First-principles data

Crystal & System & Theory & Remark & Isotropic ¹⁴N hfcc [MHz] & Nitrogen-14 anisotropic hyperfine parameter (A∥ − a)/2 [MHz] \\
\hline
w-AlN & substitutional Sr impurity at the Al site, charge +1, spin 1, about Cs symmetry, nucleus: N with 4 Al at 1.86 to 1.91 Å, 2.77 Å from the atom with the most spin, mean of 2 alike & r²SCAN on HSE06 geometries & in a test radical the isotropic part was over 25% off the all-electron value & 2.71 & 1.81 \\